Calculated properties

reaction Ru(cymene)(tmm)* → Ru(cyclo[C(C(CH3)2)CHCHC(CH3)CHCH])(tmm)* + H* on Ru(0001) precovered with 7.5 NH per nm², 1.59 nm² cell, cymene: p-cymene, tmm: trimethylenemethane | r²SCAN+rVV10//rev-vdW-DF2 (remark: the same calculation in rev-vdW-DF2 missed its lab check on clean surfaces' barriers; the layer has a lower arrangement that the search missed; it binds differently on the clean surface) | energy of the transition state less that on the clean surface, both relative to the gas: 1.61 eV